DFT results

* zinc-blende gallium monoarsenide (space group F$\bar{4}$3m), chromium replacing gallium, charge 0, spin 3/2, about C3v symmetry, nucleus: As with 3 Ga at 2.44 to 2.47 Å and 1 Cr at 2.46 Å, 2.46 Å from the atom with the most spin, mean of 3 alike: DD-PBE0 on HSE06 geometries (remark: the isotropic part lacks core polarization) ⁷⁵As isotropic hyperfine coupling constant a$_{iso}$ -35.2 MHz, ⁷⁵As dipolar hyperfine coupling A$_{dip}$ (A∥ = A$_{iso}$ + 2A_dip) -13.4 MHz